Computed values

| crystal | symmetry | theory | compression modulus [GPa] |
|---|---|---|---|
| BaCuSeCl | P4/nmm | DFT (r2SCAN) | 44 |
| CrCoB | Pnma | DFT (PBEsol) | 320 |